Calculated properties

[PBE] Mo1 Te2, atomically thin sheet: average in-plane Young's modulus of the sheet = 78.79 N/m
[LDA] Bi1 Sc1 Se2 Te1, atomically thin sheet: calculated band-gap energy = 1.40 eV
[LDA] h-BN (space group P63/mmc), +1.5% biaxial strain in the (0001) plane: minimum optical phonon frequency ω_min at the Γ point (imaginary modes negative) = 45.81 1/cm
[PET-OMat-S (machine-learned potential)] Ag1 Mo1 (space group P4/mmm, No. 123) (remark: without LO-TO splitting): highest phonon wavenumber at q = 0 (without LO–TO splitting) = 198 1/cm
[PET-MAD-S 1.6 (machine-learned potential)] Ag1 Cl2 Li1 (space group I4_1/amd, No. 141): enthalpy of formation = -1.35 eV atom⁻¹
[LDA] Ge1 Ti1 (space group F-43m, No. 216) (remark: doubtful: the cell is unstable against strain in DFT): elastic stiffness coefficient c11 = 57.35 GPa, elastic stiffness coefficient c12 = 77.68 GPa, elastic stiffness coefficient c44 = -20.55 GPa
[PBEsol] Al5 Cu1 (space group P-3m1, No. 164), under uniaxial strain of -3% in the [0001] direction: calculated band-gap energy = 0.00 eV
[MACE-MPA-0 (machine-learned potential)] Co3 Ge2 Si1 Ti3 (space group P-6, No. 174): bulk modulus = 181 GPa